{"formula": "Zn3Au4Ni", "sg": "P4/mmm, no. 123", "case": "neutral Au vacancy (next to 6 Au and 8 Zn), 32 atoms per supercell", "xc": "DFT-PBEsol", "density of states within about 0.4 eV of the Fermi level [states/eV per atom]": 0.451}